Simulation summary

With LC-ωPBE, we obtain for Mo2SSe2Te (No. 160) (+2.4% biaxial strain in (0001), no Poisson relaxation) a calculated bandgap of 3.64 eV.
In the lab, Ba (phase not stated) shows a band gap of 0 eV (metallic, no gap). With LDA, we obtain for hcp barium a calculated bandgap of 0.00 eV.
With HSE06, we obtain for Al2GaScN4 (No. 111) (biaxially strained by +1.5% in the (001) plane) a calculated bandgap of 4.23 eV.
Calculations on CaHfN2 (R-3m) with r2SCAN yield a calculated bandgap of 0.87 eV.